| crystal | space group | case | method | result |
|---|---|---|---|---|
| AgPtF₆ | P1̄, No. 2 | at 300 K | r²SCAN | median speed (heat carriers along the best direction) 1.6 km/s; median lifetime (heat carriers along the best direction) 3.4 ps |
| Eu(SeO₃)Cl | Pnma, No. 62 | at 300 K | r²SCAN | median speed (heat carriers along the worst direction) 1.6 km/s; median lifetime (heat carriers along the worst direction) 5.4 ps |
| monoclinic CrCl₃ | - | at 600 K | r2SCAN+U+rVV10 | median speed (heat carriers along the worst direction) 1.5 km/s; median lifetime (heat carriers along the worst direction) 7.7 ps |
| LiAg₃Ru₂O₆ | C2/m, No. 12 | at 300 K | r²SCAN | median speed (heat carriers along the worst direction) 1.5 km/s; median lifetime (heat carriers along the worst direction) 11 ps |
| Mn₂SnS₆ | C2/m, No. 12 | at 600 K | r2SCAN+rVV10 | median speed (heat carriers along the best direction) 2.5 km/s; median lifetime (heat carriers along the best direction) 6.2 ps |
| Ba₂CuO₂F₂ | I4/mmm, No. 139 | at 300 K | r²SCAN | median speed (heat carriers along the best direction) 2.0 km/s; median lifetime (heat carriers along the best direction) 3.5 ps |
| AuCrS4 | P2/m | at 600 K | r²SCAN | median speed (heat carriers along the best direction) 2.3 km/s; median lifetime (heat carriers along the best direction) 15 ps |
| SiS₂ | P2₁/c, No. 14 | at 600 K | r2SCAN+rVV10 | median speed (heat carriers along the worst direction) 1.4 km/s; median lifetime (heat carriers along the worst direction) 6.6 ps |
| RbPSe₂S | Immm, No. 71 | at 300 K | r2SCAN+rVV10 | median speed (heat carriers along the best direction) 1.3 km/s; median lifetime (heat carriers along the best direction) 1.7 ps |
| CrMoSe₂S₂ | P6̄m2, No. 187 | at 600 K | r2SCAN+rVV10 | median speed (heat carriers along the worst direction) 1.4 km/s; median lifetime (heat carriers along the worst direction) 39 ps |
| CrO(SeO₄) | P1̄, No. 2 | at 300 K | r²SCAN | median speed (heat carriers along the best direction) 2.8 km/s; median lifetime (heat carriers along the best direction) 5.5 ps |
| Pb₂HgO₂I₂ | C2/m, No. 12 | at 300 K | r2SCAN+rVV10 | median speed (heat carriers along the worst direction) 0.78 km/s; median lifetime (heat carriers along the worst direction) 14 ps |